First-principles data

PBEsol predicts that Ti2Si3C5 (P3m1) (at 20 gigapascals) (remark: without LO-TO splitting) has an ω_max(Γ) of 938 1/cm.